Computed values

1. vacuum-separated Hf0.5Zr0.5O2 (010) slab containing 8 cation planes and constructed from the non-centrosymmetric orthorhombic structure (space group Pca2_1), 2 H2O adsorbed for every 27 Å² of each face, alternately stacked Hf and Zr planes, polar direction parallel to c: one-shot HSE06 on r2SCAN+rVV10 orbitals and geometries (remark: not checked against measurements; sensitive to the arrangement of H) IE shift vs. bare film (from bulk E_v, avg. of both faces) -0.48 eV